formula, space group, method, result
Sc₂MnNi₃, "P6₃/mmc, #194", r2SCAN, site magnetic moment (max.) 3.32 μ_B; volume magnetization μ_0M 0.49 T; magnitude of the spin polarisation of the Fermi-level density of states 20 %; energy change from FM to the most stable non-FM ordering 86 meV per magnetic atom
LiPdPb₄, "I4/mcm, #140", r2SCAN+rVV10, average volume per atom 24 Å3/atom